Calculated properties

We ran r2SCAN meta-GGA on an O atom (bonded to 3 In and 1 Zn; 2.67 Å from the defect) at interstitial H (charge -1; as H on metal; nearest metals In at 1.8 Å, Zn at 1.9 Å, Zn at 2.1 Å, Zn at 2.3 Å and In at 3.2 Å) in amorphous InGaZnO4 (cooled at 3 K/ps) (remark: such values missed their lab check; a learned potential made the glass; usually not the lowest form at this charge; includes a lasting rearrangement of the glass) and found that its quadrupole coupling C_Q of ¹⁷O is 2.11 MHz and its field-gradient asymmetry η is 0.62.